According to r2SCAN+rVV10, Hf2Se3Te (Pm) (remark: doubtful: it includes the strain energy of another functional's geometry) has an enthalpy of formation of -1.4 eV/atom.
At the rVV10 level, monoclinic Te4Bi3AsCl4 (Cm) shows an enthalpy of formation of -0.6 eV/atom.
According to PBEsol, orthorhombic SnTi2 (Cmcm) has an enthalpy of formation of -0.4 eV/atom.
According to r2SCAN+SOC, trigonal AuPt2 (P-3m1) has an enthalpy of formation of 0.0 eV/atom.
At the PBEsol level, tetragonal Ag4Zr (I4/m) shows an enthalpy of formation of -0.1 eV/atom.
According to PBEsol, tetragonal GaCa5 (P4/mmm) has an enthalpy of formation of -0.2 eV/atom.
According to r2SCAN+D3(BJ), Ag2Hg6BiSbO12 (R-3) (remark: doubtful: it includes the strain energy of another functional's geometry) has an enthalpy of formation of -0.7 eV/atom.
At the SevenNet-0+D3(BJ) (machine-learned potential) level, monoclinic ZnCu2SiO4 (C2/m) shows an enthalpy of formation of -1.5 eV/atom.
According to PBEsol, monoclinic Fe2Y2CSi2 (C2/m) has an enthalpy of formation of -0.8 eV/atom.
At the SOGGA level, Ba2WO5 (Pnma) (remark: doubtful: it includes the strain energy of another functional's geometry) shows an enthalpy of formation of -2.7 eV/atom.
At the LDA level, monoclinic Y2MgTe4 (C2/m) (remark: doubtful: it includes the strain energy of another functional's geometry) shows an enthalpy of formation of -1.2 eV/atom.
According to rVV10, a sheet of Si2Se (Cmcm) (1 layer) has an enthalpy of formation of -0.1 eV/atom.